Computed values

Formula  Symmetry  Method  Result
trigonal PdIr2F9  P321, trigonal  r2SCAN meta-GGA  electric field gradient V_zz at Ir 15.9 ×10²¹ V/m²; EFG asymmetry parameter η at the Ir site 0.00; size of the Ir NMR quadrupolar coupling C_Q 314 MHz; maximum iridium nuclear quadrupole resonance (NQR) frequency 157 MHz
rhombohedral BaHg(SeO4)2  R-3, rhombohedral  r2SCAN meta-GGA  electric field gradient V_zz at Hg -3.32 ×10²¹ V/m²; EFG asymmetry parameter η at the Hg site 0.00
hexagonal Er5Pt3  P63/mcm, hexagonal  r2SCAN meta-GGA  electric field gradient V_zz at Pt 7.41 ×10²¹ V/m²; EFG asymmetry parameter η at the Pt site 0.56
Ti6IrC4  Cmcm  r2SCAN meta-GGA  electric field gradient V_zz at Ir -24.6 ×10²¹ V/m²; EFG asymmetry parameter η at the Ir site 0.01; size of the Ir NMR quadrupolar coupling C_Q 485 MHz; maximum iridium nuclear quadrupole resonance (NQR) frequency 242 MHz
monoclinic Ta6Mo2Os  C2/m, monoclinic  r2SCAN meta-GGA  electric field gradient V_zz at Os 5.23 ×10²¹ V/m²; EFG asymmetry parameter η at the Os site 0.08
orthorhombic Ca5IrAu2  Pbam, orthorhombic  r2SCAN meta-GGA  electric field gradient V_zz at Ir -14.7 ×10²¹ V/m²; EFG asymmetry parameter η at the Ir site 0.26; size of the Ir NMR quadrupolar coupling C_Q 290 MHz; maximum iridium nuclear quadrupole resonance (NQR) frequency 146 MHz; electric field gradient V_zz at Au 6.10 ×10²¹ V/m²; EFG asymmetry parameter η at the Au site 0.77
tetragonal PbHgO  P4/nmm, tetragonal  r2SCAN+rVV10  electric field gradient V_zz at Hg 1.60 ×10²¹ V/m²; EFG asymmetry parameter η at the Hg site 0.00; size of the Hg NMR quadrupolar coupling C_Q 14.9 MHz; maximum mercury nuclear quadrupole resonance (NQR) frequency 7.47 MHz
hexagonal Ti4AuSiN2  P-6m2, hexagonal  r2SCAN meta-GGA  electric field gradient V_zz at Au -31.3 ×10²¹ V/m²; EFG asymmetry parameter η at the Au site 0.00; size of the Au NMR quadrupolar coupling C_Q 414 MHz; maximum gold nuclear quadrupole resonance (NQR) frequency 207 MHz
hexagonal EuPt4B  P6/mmm, hexagonal  r2SCAN meta-GGA  electric field gradient V_zz at B -0.31 ×10²¹ V/m²; size of the B NMR quadrupolar coupling C_Q 0.303 MHz; maximum boron nuclear quadrupole resonance (NQR) frequency 0.152 MHz
trigonal Li2Ba3TaO6  P-3m1, trigonal  r2SCAN meta-GGA  electric field gradient V_zz at Li 0.30 ×10²¹ V/m²; EFG asymmetry parameter η at the Li site 0.00; size of the Li NMR quadrupolar coupling C_Q 0.293 MHz; maximum lithium nuclear quadrupole resonance (NQR) frequency 0.147 MHz; electric field gradient V_zz at Ta -6.12 ×10²¹ V/m²; EFG asymmetry parameter η at the Ta site 0.00
CaOs4Si2  Cmmm  r2SCAN meta-GGA  electric field gradient V_zz at Si -0.36 ×10²¹ V/m²; EFG asymmetry parameter η at the Si site 0.34
hexagonal Y3Mg3PtCuZn  P-6, hexagonal  r2SCAN meta-GGA  electric field gradient V_zz at Pt 26.9 ×10²¹ V/m²; EFG asymmetry parameter η at the Pt site 0.00